Calculated properties

LDA run on YCu2AlGa (I4mm) finished: near-Fermi-level density of states (DOS, window half-width ≈ 0.2 eV) = 0.521 states/eV per atom
LDA run on C22H24S2 (P-1), at p = 1.5 GPa finished: effective mass of electrons = 4.51 m_0
rSCAN run on B2NSb (R3m) finished: near-Fermi-level density of states (DOS, window half-width ≈ 0.2 eV) = 0.129 states/eV per atom
MS-PBEl run on V6MoRu (P4/mmm) finished: near-Fermi-level density of states (DOS, window half-width ≈ 0.2 eV) = 0.971 states/eV per atom
HSE06+D3 run on CAtN (R3m), constrained to the CIN lattice (remark: doubtful) finished: directionally averaged hole effective mass (harmonic mean) = 1.069 m_0
r²SCAN run on ZnInGaSe2Te2 (C2) finished: cell volume per atom = 29.3 Å³/atom
MGGAC run on Ti4IrCo (P4/mmm) finished: near-Fermi-level density of states (DOS, window half-width ≈ 0.2 eV) = 0.525 states/eV per atom, spin polarisation near the Fermi level = 5.35 %
PBEsol run on InSnO3 (P-31m) (remark: doubtful) finished: average electronic part of the relative permittivity = 4.680, directionally averaged long-wavelength refractive index = 2.163